Simulation summary

compound; symmetry; system; method; remark; result
hafnium; P6₃/mmc; Cl hopping between interstitial positions; RPBE on rescaled r2SCAN geometries; not checked against measurements; "migration barrier for diffusion within the (001) plane (without zero-point energy) 1.89 eV; migration barrier for diffusion within the (001) plane (with zero-point energy from r2SCAN) 1.86 eV"
scandium nitride; Fm3̄m; cleavage along the (110) plane, cut between atomic planes 1.59 Å apart, with Sc and N outermost on both sides; DFT-r2SCAN; on a k-mesh that may miss the band edges; calculated band gap (rigidly separated, far apart) 0.04 eV
the aqueous cleavage of the Si-H bond of SiH2(SiH3)-H (a cluster model of silicon) by acid hydrolysis with H3O⁺; -; 3 further explicit waters, etchant at 1 mol/L, direct path with no adduct; ωB97M-V/C-PCM//B3LYP-D4; "this method missed its lab check; probably too high, as the hydronium must stay beside the bond"; "Gibbs energy barrier at 25 °C (largest rise from the reactants or any minimum reached first) 132.8 kJ/mol; log10 of the Eyring rate per bond in s⁻¹ (25 °C, 1 mol/L of etchant) -10.5"
ZB GaN containing 8.33% calcium and 8.33% tin (cation basis); -; stress-free, one quasi-random Ga40Ca4Sn4N48 cell; DFT (LDA); not checked against measurements; energy relative to the wurtzite phase 12.5 meV per formula unit
gaseous TeCl4; -; name: tellurium tetrachloride; binary-encounter-Bethe (BEB) theory on G0W0 levels//ωB97X-D3(BJ); this method missed its lab check; peak total electron-impact ionization cross section 18.4 Å²
a-InZnO (In:Zn = 5:1); -; "O atom (bonded to 3 In and 1 Zn; 2.99 Å from the defect) at interstitial H (charge -1; as H on metal; nearest metals In at 1.9 Å, In at 1.9 Å, In at 3.2 Å, In at 3.2 Å and In at 3.5 Å)"; HSE06 on r2SCAN geometries; "such values missed their lab check; a learned potential made the glass; usually not the lowest form at this charge; includes a lasting rearrangement of the glass"; quadrupole coupling C_Q of ¹⁷O 3.26 MHz
sapphire (alumina); -; O vacancy next to La on the Al site, net spin 0 μB at charge +2 and 1 μB at charge +1, in a metastable form at charge +1; DFT-HSE06; "from an extrapolated curve; such barriers missed their lab check, and real ones can be far lower"; classical capture barrier from the configuration-coordinate curves (electron capture at charge +2) 1.06 eV
Al(CH₃)₃(ads) → Al(CH₃)₂(ads) + CH₃(ads) on Al₃Ti(110) (Al termination, Br precoverage 8.6 nm⁻²); -; 1.4 nm² cell; harmonic transition-state theory on RPBE//rev-vdW-DF2; "the layer has a lower arrangement that the search missed; the surface itself rearranges; counts from the reactant's rearranged layer; the top may be too high, as its layer is in a higher form than the reactant's; may include a further rebuilding of the surface; any barrier to entering the layer is left out"; log10 of the reaction probability per collision from the gas (300 °C, if the layer doesn't block it) -18.6
cubic Y2O3; Ia-3; Sb on Y's site, charge -3, spin 1/2, on the Y site with 6 O at a mean 2.28 Å, about C2 symmetry, nucleus: O with 4 Y at 2.19 to 2.33 Å, 3.73 Å from the atom with the most spin, mean of 2 alike; DFT-HSE06; this charge is never the stable one; "isotropic ¹⁷O hyperfine coupling a -15.5 MHz; axial ¹⁷O hyperfine coupling b (A∥ = a + 2b) -4.02 MHz; quadrupole coupling eQVzz/h of ¹⁷O -0.56 MHz; field-gradient asymmetry η 0.41; net spin on the atom (in its Voronoi cell) 0.048 electrons; net s spin on the atom (in its PAW sphere) 0.002 electrons"
Y_Ni in a-Ni₅₅W₄₅; -; mean over sites; PBEsol on r2SCAN geometries; "not checked against measurements; a learned potential made the glass; some hops differ from the host atom's; only 1 site gave a value; sites were chosen for an easy hop of the host's atom"; binding energy to a neighbouring Ni vacancy (positive if they attract) -0.28 eV
periclase (magnesium oxide); -; interstitial Mn atom, in the lowest form on its migration path; DFT-HSE06; "a rival form or path lies close; the supercell may bias an open shell's anisotropy; not checked against measurements"; isotropic principal value of the elastic dipole (positive if it expands the crystal) (charge +2, Fermi level at the valence band top) 28.8 eV
a-InGaZnO₄ obtained at a quenching rate of 3 K ps⁻¹; -; "Zn atom (bonded to 4 O; 3.35 Å from the defect) at an O vacancy holding one H (charge -1; as H on metal; the missing O was bonded to 1 In, 1 Ga and 2 Zn; nearest metals Zn at 1.3 Å, Ga at 1.9 Å, Zn at 1.9 Å, In at 2.6 Å and Ga at 3.2 Å)"; HSE06 on r2SCAN geometries; "such values missed their lab check; a learned potential made the glass; it may ionize in a larger cell; metals trap two of the electrons, and in HSE06 such forms are almost never as stable as charge +1"; quadrupole coupling C_Q of ⁶⁷Zn 25.4 MHz
Ti-segregated Ru(0001)/α-quartz SiO₂(0001) coincidence interface, O-terminated; -; one solute atom per 0.82 nm², matched at 13:4 surface cells, rotated by 13.9°, SiO2 strained by -0.9% and -0.9%; DFT-PBEsol; "not checked against measurements; an idealized interface, with no sites tried inside the SiO2"; segregation energy from a substitutional site in bulk Ru (negative if bound) (most stable site) -2.95 eV
bixbyite In2O3; Ia-3; Al on In's site next to Ga on In's site, charge +1, spin 1/2, on the In site with 6 O at a mean 2.18 Å and the In site with 6 O at a mean 2.19 Å, about C1 symmetry; DFT-HSE06; -; "net spin on all the Al atoms -0.01 electrons; net spin on all the Ga atoms -0.01 electrons; net spin on all the In atoms -0.01 electrons; net spin on all the O atoms 1.03 electrons"
4H-silicon carbide; -; vanadium on the Si site next to Be on the Si site, 4H polytype, charge 0, spin 1/2, on the hexagonal site of Si and the quasi-cubic site of Si, about C1 symmetry, nucleus: Si with 4 C at 1.86 to 1.90 Å, 1.86 Å from the atom with the most spin, the 2nd highest in isotropic coupling's size of 3 such; r2SCAN on HSE06 geometries; -; net spin on the atom (in its Voronoi cell) 0.003 electrons
Al in place of Hf paired with a vacancy of O at the 180° domain wall on (010) in polar orthorhombic (Pca21) HfO2; -; with the tetragonal pattern kept and the polar layers in register, charge +1, defect at (0, 0, 0) and (0.25, -0.25, -0.25) of the non-polar parent's cell, 3-fold O site, one defect per 53 Å² of wall, wall moving with oxygen staying in its cation tetrahedron; LDA on r2SCAN+rVV10 geometries; "not checked against measurements; uncorrected for its images' field, which can attract the wall; may be far too low, as this method favours a form midway through the step"; "barrier for the wall to step through the defect (easier direction) 0.028 eV; barrier for the wall to step through the defect (harder direction) 0.134 eV"
diffusion of the pair of substitutional S and a vacancy on Si sites along the coincidence interface of tetragonal MoSi2(110) with two sheets of graphene; -; matched at 4:13 surface cells, rotated by 13.9°, graphene strained by 2.1% and 1.8%; r2SCAN+rVV10; "the same calculation in r2SCAN missed its lab check; an idealized interface"; "migration barrier (along [-111]) 1.03 eV; migration barrier (in the plane, perpendicular to [-111]) 1.03 eV; migration barrier in the easiest direction minus the bulk's -0.15 eV"
beta-gallium oxide; -; N on the O site next to Cl on the O site, charge +1, spin 1/2, on the O site with 3 Ga at a mean 1.91 Å and the O site with 3 Ga at a mean 1.87 Å, about C1 symmetry; DFT-HSE06; -; "net spin on all the Cl atoms 0.01 electrons; net spin on all the Ga atoms -0.01 electrons; net spin on all the N atoms 0.89 electrons; net spin on all the O atoms 0.12 electrons"
the reaction SiH4* + I* → SiH3* + HI* on Si-terminated Mo3Si(110) precovered with 5.9 I per nm²; -; 1.35 nm² cell; rev-vdW-DF2; "not checked against measurements; an adsorbed state may be short-lived"; reaction energy (each species adsorbed separately) 0.39 eV
cubic aluminum phosphide; -; Cd on the Al site; DFT-r2SCAN; -; "distance from the Cd atom to its nearest neighbour, P (charge 0) 2.49 Å; displacement of the Cd atom from the lattice site (charge 0) 0.06 Å; distance from the Cd atom to its nearest neighbour, P (charge -1) 2.50 Å; displacement of the Cd atom from the lattice site (charge -1) 0.04 Å"
α-cristobalite SiO₂(101) surface with 4.9 single silanol groups per nm²; -; "surface O atom (bonded to Si, and to W of the adsorbate; 0.3 Å below the adsorbate-free surface's top heavy atom) beside the adsorbed product of the step O-WCl4* + AlMe3 → O-WMeCl3* + AlMe2Cl (earlier: WCl5 binds at O-H and loses Cl as HCl), coverage 0.61 per nm²"; HSE06 ΔSCF on r2SCAN+rVV10 geometries; "its lab check passed, but had no case like this; the product may have lower forms"; "core-level O 1s binding energy (from the vacuum level of the adsorbate-free surface, calibrated to one measured line) 537.81 eV; core-level O 1s binding-energy shift (relative to the substrate's own line) -0.14 eV"
one N atom on free-standing monolayer h-BN with a four-atom hole (one N and its three neighbours) whose 6 rim atoms are replaced by O; -; at the transition state for passing through; r2SCAN+rVV10; changing places with one of the sheet's atoms may be far easier; "harmonic wavenumber of the guest with the sheet held still (highest mode) 280 cm-1; harmonic wavenumber of the guest with the sheet held still (2nd highest mode) 275 cm-1; harmonic wavenumber of the guest with the sheet held still (3rd highest mode, negative if imaginary) -146 cm-1"
anatase TiO₂ (101) (bulk I41/amd, free-standing slab, 6 cation layers); -; 2×1 cell, bare, doped with 1 Ba for Ti and 1 O vacancy per 39 Å² cell, dopants in the outermost cation layer; PBEsol on r2SCAN+rVV10 geometries; the same calculation in r2SCAN+rVV10 missed its lab check; segregation energy from the film's middle (negative if favorable) -1.361 eV per Ba
a-HfO₂-coated a-InGaZn₄O₇; -; "Ga atom (bonded to 3 O at 1.84 to 1.97 Å; 1.5 Å from the defect's centre; 3.8 Å into the amorphous InGaZn4O7 from the interface) at an O vacancy (charge 0; 2.7 Å into the amorphous InGaZn4O7 from the interface) in a stack"; r2SCAN ΔSCF on HSE06 geometries; "atoms' shifts narrowly missed their lab check; one small model of the interface"; core-level Ga 2p binding-energy shift (relative to the mean line inside the amorphous InGaZn4O7 without the defect) -0.42 eV
the reaction HI* → H* + I* on Ru(0001) precovered with 11.8 F per nm²; -; 1.02 nm² cell; optB88-vdW//rev-vdW-DF2; not checked against measurements; reaction energy (each species adsorbed separately) -0.73 eV
a-GaZnO (Ga:Zn = 2:1); -; "O atom (bonded to 2 Ga; 3.54 Å from the defect) at an O vacancy holding two H (charge +2; as one H on metal and a hydroxyl; the missing O was bonded to 2 Ga and 1 Zn; nearest metals Ga at 1.8 Å, Ga at 1.9 Å, Zn at 3.2 Å, Ga at 3.4 Å and Ga at 3.5 Å)"; LAK on r2SCAN geometries; "such values missed their lab check; a learned potential made the glass"; quadrupole coupling C_Q of ¹⁷O -4.49 MHz
4-atom Ru cluster on the hydroxylated m-HfO₂ (1̄11) surface, with terminal and bridging OH coverages of 2.3 and 2.3 nm⁻²; -; unreacted with the surface; DFT-PBEsol; "the same calculation in r2SCAN+rVV10 missed its lab check; rests on an intact structure that is metastable against reacting with the surface"; energy of the heaped or upright form less the flat-lying form 0.45 eV
silicon-I; -; substitutional Cd atom, net spin 2 μB at charge 0 and 1 μB at charge -1; DFT-r2SCAN; "the spin is unsure; such energies were too low in their lab check"; "vertical emission energy if radiative (electron capture at charge 0) 0.38 eV; vertical photoionization energy (electron release from charge -1) 0.50 eV; vertical emission energy if radiative (hole capture at charge -1) 0.28 eV; vertical photoionization energy (hole release from charge 0) 0.40 eV"
WN; Pm-3m; Ar trapped at a vacancy of N; PBEsol on rescaled r2SCAN geometries; "not checked against measurements; the lowest interstitial has a host atom off its site, which may take a high barrier to reach; in the undisturbed crystal it would dissolve less, bind to vacancies much more strongly and perhaps move faster; the small cell strains the interstitial, raising its energy"; "log10 of the vacancies per host atom needed to trap half of the Ar (100 °C) -48.4; log10 of the vacancies per host atom needed to trap half of the Ar (400 °C) -26.5; log10 of the vacancies per host atom needed to trap half of the Ar (800 °C) -16.4"
(101̄4) surface of CoCl₂ with one extra CoCl₂ unit; -; reaction Co(NH3)* + 2 Cl* → CoCl2(NH3)(g) at the added Co atom (originally bonded to 4 Cl), 1.49 nm² cell; r2SCAN+rVV10; not checked against measurements; desorption energy of the etch product 1.90 eV
a-GaZnO (Ga:Zn = 1:1); -; "O atom (bonded to 2 Ga and 1 Zn; 3.68 Å from the defect) at an O vacancy holding two H (charge 0; as two H on metals; the missing O was bonded to 2 Ga and 1 Zn; nearest metals Ga at 1.7 Å, Ga at 2.9 Å, Ga at 3.1 Å, Zn at 3.6 Å and Ga at 3.7 Å)"; LAK on r2SCAN geometries; "such values missed their lab check; a learned potential made the glass; includes a lasting rearrangement of the glass"; quadrupole coupling C_Q of ¹⁷O 4.51 MHz
the reaction RuH2(PF3)4* → RuH2(PF3)3* + PF3* on Al-terminated RuAl(100) precovered with 13.6 H per nm²; -; 1.61 nm² cell; harmonic transition-state theory on rev-vdW-DF2; "this method missed its lab check on clean surfaces' barriers; any barrier to entering the layer is left out; only an estimate, as no saddle converged; may be too fast, as any rise to the separated fragments isn't counted"; log10 of the reaction probability per collision from the gas (300 °C, if the layer doesn't block it) 0.0